Task: estimate the HSEsol result for Y$_4$N$_3$(100) surface (I4/mmm, #139) (4.9 Å thick layer) (remark: doubtful: it includes the strain energy of another functional's geometry).
Answer: surface energy per unit area 1.08 J m⁻²

Task: estimate the GGA-PBEsol result for Zn substituting for Ni (4-fold site) in Sr2PtNi3Ge4 (C222) (1 in 9).
Answer: mean density of states in a window of roughly ±0.4 eV centred on E$_F$ 0.528 states/eV per atom

Q: What does DFT-LDA give for V$_3$Si$_2$ (P4/mbm, #127) (remark: doubtful: it includes the strain energy of another functional's geometry)?
A: The ΔE$_f$ is -0.54 eV atom⁻¹.

Q: What does HSEsol give for Ti$_9$ZnIn$_2$ (P4/mmm, #123)?
A: The mean density of states in a window of roughly ±0.4 eV centred on E$_F$ is 0.849 states/eV per atom.

Task: estimate the vdW-DF2 result for BaPdIn(001) surface (C2/m, #12) (22.8 Å thick layer).
Answer: computed band gap E$_g$ 0.00 eV

Task: estimate the r²SCAN result for a neutral Ga interstitial in ScCu$_3$Ga$_2$ (P6$_3$/mmc, #194) (36-atom supercell).
Answer: mean density of states in a window of roughly ±0.4 eV centred on E$_F$ 0.311 states/eV per atom

Task: estimate the GGA-PBEsol result for Fe$_4$Co(10$\bar{1}$0) surface (P$\bar{3}$m1, #164) (6.3 Å thick layer) (remark: doubtful).
Answer: mean density of states in a window of roughly ±0.2 eV centred on E$_F$ 1.392 states/eV per atom, spin polarization near the Fermi level -0.09 % and maximum local spin moment 2.217 Bohr magnetons

Task: estimate the SOGGA result for a P dopant on a N site in In$_4$NAs$_3$ (P$\bar{4}$m2, #115) (on 1 of 4 sublattice sites) (remark: doubtful: it includes the strain energy of another functional's geometry).
Answer: substitutional energy -1.31 eV